{"compound": "LaRuIrO6", "space_group": "P312", "method": "r2SCAN", "energy of formation [eV/atom]": -1.77}
{"compound": "monoclinic ordered Cs0.75Rb0.25Pb", "space_group": "Cc", "method": "r2SCAN", "energy of formation [eV/atom]": -0.38}
{"compound": "CsLiCd3Te4", "space_group": "Cm", "method": "r2SCAN", "energy of formation [eV/atom]": -0.81}
{"compound": "tetragonal MgBe(BH4)4", "space_group": "P-4", "method": "r2SCAN", "energy of formation [eV/atom]": -0.14}
{"compound": "rhombohedral NiPd", "space_group": "R-3m", "method": "r2SCAN", "energy of formation [eV/atom]": 0.08}
{"compound": "triclinic Sr12(O2)13", "space_group": "P-1", "method": "r2SCAN", "energy of formation [eV/atom]": -1.96}
{"compound": "trigonal CsNaMoO4", "space_group": "P3", "method": "r2SCANh", "energy of formation [eV/atom]": -2.21}
{"compound": "monoclinic Sr3Au8Sn3", "space_group": "C2/m", "method": "r2SCAN", "energy of formation [eV/atom]": -0.59}
{"compound": "NbOI2", "space_group": "C2", "method": "r2SCAN+rVV10", "energy of formation [eV/atom]": -1.47}
{"compound": "tetragonal ZnFe4N5", "space_group": "I-4", "method": "r2SCAN", "energy of formation [eV/atom]": -0.08}
{"compound": "monoclinic Na2ZnSiS4", "space_group": "Pc", "method": "HSEsol", "energy of formation [eV/atom]": -1.07}
{"compound": "triclinic HgC4F6", "space_group": "P-1", "method": "r2SCAN+D4", "energy of formation [eV/atom]": -0.87}
{"compound": "orthorhombic V3Ru3Ir2", "space_group": "Cmmm", "method": "r2SCAN", "energy of formation [eV/atom]": -0.38}
{"compound": "hexagonal Sr3Sn5", "space_group": "P-62m", "method": "r2SCAN", "energy of formation [eV/atom]": -0.61}
{"compound": "Ta8GeTe", "space_group": "P4/nmm", "method": "PBE", "energy of formation [eV/atom]": -0.10}
{"compound": "hexagonal SrAuAs", "space_group": "P63/mmc", "method": "r2SCAN", "energy of formation [eV/atom]": -1.06}
{"compound": "rhombohedral LiBaCl3", "space_group": "R-3c", "method": "PBE0", "energy of formation [eV/atom]": -2.42}
{"compound": "cubic Mg2MnZn", "space_group": "F-43m", "method": "r2SCAN", "energy of formation [eV/atom]": 0.01}
{"compound": "hexagonal SmO(OH)", "space_group": "P63mc", "method": "vdW-DF-cx", "energy of formation [eV/atom]": -2.52}
{"compound": "orthorhombic Cs3NiO3", "space_group": "Amm2", "method": "r2SCAN", "energy of formation [eV/atom]": -1.25}
{"compound": "MnFeCoPt", "space_group": "F-43m", "method": "r2SCAN", "energy of formation [eV/atom]": -0.33}
{"compound": "RbCdIn2P3", "space_group": "P3m1", "method": "r2SCAN", "energy of formation [eV/atom]": -0.38}
{"compound": "monoclinic K3NiMn2O6", "space_group": "C2/m", "method": "r2SCAN+U+rVV10", "energy of formation [eV/atom]": -1.70}
{"compound": "cubic Sr2HfSiO6", "space_group": "Fm-3m", "method": "r2SCAN", "energy of formation [eV/atom]": -3.38}
{"compound": "CaNiBi", "space_group": "Pnma", "system": "no spin", "method": "r2SCAN", "energy of formation [eV/atom]": -0.50}
{"compound": "tetragonal K4MnAsCl3", "space_group": "P4/nmm", "method": "PBE", "energy of formation [eV/atom]": -1.36}
{"compound": "rhombohedral KP2", "space_group": "R-3m", "method": "r2SCAN", "energy of formation [eV/atom]": -0.41}
{"compound": "hexagonal ScSI", "space_group": "P63mc", "method": "PBE", "energy of formation [eV/atom]": -1.59}
{"compound": "rhombohedral Nb2Be17", "space_group": "R-3m", "method": "r2SCAN", "energy of formation [eV/atom]": -0.21}
{"compound": "LiTbMgHg4", "space_group": "I-4m2", "method": "r2SCAN", "energy of formation [eV/atom]": -0.40}
{"compound": "Ag2Cd(CN)4", "space_group": "C2/m", "method": "r2SCAN", "energy of formation [eV/atom]": 0.39}
{"compound": "rhombohedral Li6Pt2Sn", "space_group": "R-3m", "method": "r2SCAN", "energy of formation [eV/atom]": -0.53}